First-principles data

When K2UO4 (I4/mmm) is calculated with the Bethe-Salpeter equation (on r2SCAN's bands), the lowest singlet exciton binding energy from the Bethe–Salpeter equation is 1.574 eV, the E(first bright exciton) − E(S_1) is 836 meV, the total oscillator strength of the first bright excitonic transition is 2.28 per nm³ and the E(S_1) − E(T_1) is 634.7 meV.

When CsTa(PO₄)₂ (No. 11) (gap: G0W0) is calculated with the Bethe-Salpeter equation (on r2SCAN's bands), the lowest singlet exciton binding energy from the Bethe–Salpeter equation is 1.332 eV, the E(first bright exciton) − E(S_1) is 47 meV, the energy difference ΔE between the first non-dark singlet state and the lowest singlet state is 47 meV, the total oscillator strength of the first bright excitonic transition is 0.23 per nm³, the polarization-maximized oscillator strength of the lowest bright excitonic transition is 0.7 per nm³ and the E(S_1) − E(T_1) is 285.9 meV.

When LiWSbO6 (Pbcn) is calculated with the Bethe-Salpeter equation (on r2SCAN's bands), the lowest singlet exciton binding energy from the Bethe–Salpeter equation is 0.662 eV, the E(first bright exciton) − E(S_1) is 0.000 meV, the energy difference ΔE between the first non-dark singlet state and the lowest singlet state is 0.000 meV, the total oscillator strength of the first bright excitonic transition is 0.26 per nm³, the polarization-maximized oscillator strength of the lowest bright excitonic transition is 0.8 per nm³ and the E(S_1) − E(T_1) is 59.4 meV.

When ScRhO₃ (No. 161) is calculated with the Bethe-Salpeter equation (on r2SCAN's bands), the lowest singlet exciton binding energy from the Bethe–Salpeter equation is 0.568 eV, the offset of the lowest optically bright exciton above S_1 is 344 meV, the total oscillator strength of the first bright excitonic transition is 0.76 per nm³, the polarization-maximized oscillator strength of the lowest bright excitonic transition is 1.1 per nm³ and the E(S_1) − E(T_1) is 289.6 meV.

When Sn2(BF4)Cl3 (P31m) is calculated with the Bethe-Salpeter equation (on r2SCAN's bands), the lowest singlet exciton binding energy from the Bethe–Salpeter equation is 0.305 eV and the E(first bright exciton) − E(S_1) is 0.000 meV.

When CsMg₂InF₆ (No. 225) is calculated with the Bethe-Salpeter equation (on r2SCAN's bands), the lowest singlet exciton binding energy from the Bethe–Salpeter equation is 1.089 eV, the E(first bright exciton) − E(S_1) is 0.000 meV, the energy difference ΔE between the first non-dark singlet state and the lowest singlet state is 0.000 meV, the total oscillator strength of the first bright excitonic transition is 15.83 per nm³, the polarization-maximized oscillator strength of the lowest bright excitonic transition is 15.8 per nm³ and the E(S_1) − E(T_1) is 1414.5 meV.

We ran the Bethe-Salpeter equation (on r2SCAN's bands) on K₂CaGeCl₆ (No. 225) and found that its lowest singlet exciton binding energy from the Bethe–Salpeter equation is 0.814 eV, its E(first bright exciton) − E(S_1) is 0.000 meV, its total oscillator strength of the first bright excitonic transition is 6.48 per nm³, its polarization-maximized oscillator strength of the lowest bright excitonic transition is 6.5 per nm³ and its E(S_1) − E(T_1) is 1086.4 meV.

We ran the Bethe-Salpeter equation (on r2SCAN's bands) on CsOH (No. 36) and found that its lowest singlet exciton binding energy from the Bethe–Salpeter equation is 0.941 eV, its E(first bright exciton) − E(S_1) is 0.000 meV, its total oscillator strength of the first bright excitonic transition is 0.33 per nm³, its polarization-maximized oscillator strength of the lowest bright excitonic transition is 1.0 per nm³ and its E(S_1) − E(T_1) is 37.3 meV.

We ran the Bethe-Salpeter equation (on r2SCAN's bands) on B1 RbCl and found that its lowest singlet exciton binding energy from the Bethe–Salpeter equation is 1.156 eV, its E(first bright exciton) − E(S_1) is 0.000 meV, its energy difference ΔE between the first non-dark singlet state and the lowest singlet state is 0.000 meV, its total oscillator strength of the first bright excitonic transition is 8.41 per nm³, its polarization-maximized oscillator strength of the lowest bright excitonic transition is 8.4 per nm³ and its E(S_1) − E(T_1) is 162.7 meV.

When SO₂ (No. 41) (gap: G0W0) is calculated with the Bethe-Salpeter equation (on r2SCAN's bands), the lowest singlet exciton binding energy from the Bethe–Salpeter equation is 3.408 eV, the E(first bright exciton) − E(S_1) is 0.000 meV, the energy difference ΔE between the first non-dark singlet state and the lowest singlet state is 0.000 meV and the E(S_1) − E(T_1) is 1164.5 meV.

We ran the Bethe-Salpeter equation (on r2SCAN's bands) on CaNH (No. 160) and found that its lowest singlet exciton binding energy from the Bethe–Salpeter equation is 0.341 eV, its E(first bright exciton) − E(S_1) is 1 meV, its energy difference ΔE between the first non-dark singlet state and the lowest singlet state is 1 meV, its total oscillator strength of the first bright excitonic transition is 2.45 per nm³, its polarization-maximized oscillator strength of the lowest bright excitonic transition is 3.7 per nm³ and its E(S_1) − E(T_1) is 56.4 meV.

We ran the Bethe-Salpeter equation (on r2SCAN's bands) on ScBr3 (P-31m) and found that its lowest singlet exciton binding energy from the Bethe–Salpeter equation is 1.081 eV, its E(first bright exciton) − E(S_1) is 154 meV, its total oscillator strength of the first bright excitonic transition is 3.98 per nm³ and its E(S_1) − E(T_1) is 32.2 meV.

We ran the Bethe-Salpeter equation (on r2SCAN's bands) on TlBiF₄ (No. 123) and found that its lowest singlet exciton binding energy from the Bethe–Salpeter equation is 0.852 eV, its E(first bright exciton) − E(S_1) is 0.000 meV, its total oscillator strength of the first bright excitonic transition is 4.36 per nm³, its polarization-maximized oscillator strength of the lowest bright excitonic transition is 6.5 per nm³ and its E(S_1) − E(T_1) is 680.8 meV.

We ran the Bethe-Salpeter equation (on r2SCAN's bands) on Cs₃VS₄ (No. 217) (gap: G0W0) and found that its lowest singlet exciton binding energy from the Bethe–Salpeter equation is 1.466 eV, its offset of the lowest optically bright exciton above S_1 is 213 meV, its total oscillator strength of the first bright excitonic transition is 0.53 per nm³, its polarization-maximized oscillator strength of the lowest bright excitonic transition is 0.5 per nm³ and its E(S_1) − E(T_1) is 259.5 meV.

When K2PdH2 (Fdd2) (gap: G0W0) is calculated with the Bethe-Salpeter equation (on r2SCAN's bands), the lowest singlet exciton binding energy from the Bethe–Salpeter equation is 0.700 eV, the offset of the lowest optically bright exciton above S_1 is 26 meV, the energy difference ΔE between the first non-dark singlet state and the lowest singlet state is 26 meV, the total oscillator strength of the first bright excitonic transition is 2.20 per nm³, the polarization-maximized oscillator strength of the lowest bright excitonic transition is 6.6 per nm³ and the E(S_1) − E(T_1) is 435.1 meV.

We ran the Bethe-Salpeter equation (on r2SCAN's bands) on CsZnAuCl₄ (No. 5) and found that its lowest singlet exciton binding energy from the Bethe–Salpeter equation is 1.802 eV, its E(first bright exciton) − E(S_1) is 983 meV, its energy difference ΔE between the first non-dark singlet state and the lowest singlet state is 0.000 meV, its total oscillator strength of the first bright excitonic transition is 1.03 per nm³, its polarization-maximized oscillator strength of the lowest bright excitonic transition is 3.1 per nm³ and its E(S_1) − E(T_1) is 938.1 meV.

When KMgRhF₆ (No. 216) is calculated with the Bethe-Salpeter equation (on r2SCAN's bands), the lowest singlet exciton binding energy from the Bethe–Salpeter equation is 4.408 eV, the energy difference ΔE between the first non-dark singlet state and the lowest singlet state is 3628 meV and the E(S_1) − E(T_1) is 605.9 meV.

We ran the Bethe-Salpeter equation (on r2SCAN's bands) on RbLiS (P4/nmm) and found that its lowest singlet exciton binding energy from the Bethe–Salpeter equation is 0.388 eV, its E(first bright exciton) − E(S_1) is 0.000 meV, its total oscillator strength of the first bright excitonic transition is 2.06 per nm³, its polarization-maximized oscillator strength of the lowest bright excitonic transition is 3.1 per nm³ and its E(S_1) − E(T_1) is 43.6 meV.

We ran the Bethe-Salpeter equation (on r2SCAN's bands) on NaHg₂AlBr₆ (No. 1) (gap: HSE06) and found that its lowest singlet exciton binding energy from the Bethe–Salpeter equation is 1.095 eV, its E(first bright exciton) − E(S_1) is 0.000 meV, its energy difference ΔE between the first non-dark singlet state and the lowest singlet state is 0.000 meV, its total oscillator strength of the first bright excitonic transition is 0.17 per nm³, its polarization-maximized oscillator strength of the lowest bright excitonic transition is 0.5 per nm³ and its E(S_1) − E(T_1) is 572.6 meV.

When tetragonal YOCl (P4/nmm) (gap: G0W0) is calculated with the Bethe-Salpeter equation (on r2SCAN's bands), the lowest singlet exciton binding energy from the Bethe–Salpeter equation is 0.623 eV, the E(first bright exciton) − E(S_1) is 0.000 meV, the total oscillator strength of the first bright excitonic transition is 0.58 per nm³ and the E(S_1) − E(T_1) is 51.0 meV.

When monoclinic Cd(OH)₂ is calculated with the Bethe-Salpeter equation (on r2SCAN's bands), the lowest singlet exciton binding energy from the Bethe–Salpeter equation is 0.433 eV and the E(S_1) − E(T_1) is 39.2 meV.

When NaBa3S3Cl (R3m) is calculated with the Bethe-Salpeter equation (on r2SCAN's bands), the lowest singlet exciton binding energy from the Bethe–Salpeter equation is 0.465 eV, the E(first bright exciton) − E(S_1) is 5 meV, the total oscillator strength of the first bright excitonic transition is 0.18 per nm³, the polarization-maximized oscillator strength of the lowest bright excitonic transition is 0.3 per nm³ and the E(S_1) − E(T_1) is 41.2 meV.

We ran the Bethe-Salpeter equation (on r2SCAN's bands) on MgGaBr₃ (No. 148) and found that its lowest singlet exciton binding energy from the Bethe–Salpeter equation is 0.631 eV, its E(first bright exciton) − E(S_1) is 0.000 meV, its energy difference ΔE between the first non-dark singlet state and the lowest singlet state is 0.000 meV, its total oscillator strength of the first bright excitonic transition is 4.16 per nm³, its polarization-maximized oscillator strength of the lowest bright excitonic transition is 6.2 per nm³ and its E(S_1) − E(T_1) is 711.9 meV.

When CeHg₃Se₂F₆ (No. 150) is calculated with the Bethe-Salpeter equation (on r2SCAN's bands), the lowest singlet exciton binding energy from the Bethe–Salpeter equation is 0.309 eV and the E(S_1) − E(T_1) is 1.0 meV.